Computed values

We ran HSE06 on O_i near the amorphous-Al2O3/β-Ga2O3(-201) heterointerface (0.7 Å into the β-Ga2O3 from interface 1, bonded to 3 Ga at charge +1, bonded to 3 Ga at charge -2) (remark: one site in one model; a metastable level; not converged with the cell's size; its depth differs with its charge; this method missed its lab check) and found that its charge transition level (CTL) -1/-2 with the β-Ga2O3 VBM set to zero is 2.76 eV, its transition level below conduction band of β-Ga2O3 (-1/-2) is 1.44 eV, its Fermi level above the amorphous Al2O3 VBM at which charge states -1 and -2 have equal formation energy is 2.07 eV and its trap depth below the conduction band of amorphous Al2O3, -1/-2 transition is 3.37 eV. We ran TASK on C on O's site with added H near the interface of amorphous SiO2 on β-Ga2O3(-201) (3.2 Å on the β-Ga2O3 side of interface 1) (remark: one site in one model; a metastable level in HSE06; the same calculation in HSE06 missed its lab check) and found that its charge transition level (CTL) +2/+1 with the β-Ga2O3 VBM set to zero is 1.21 eV and its charge transition level (CTL) +1/0 with the β-Ga2O3 VBM set to zero is 1.84 eV.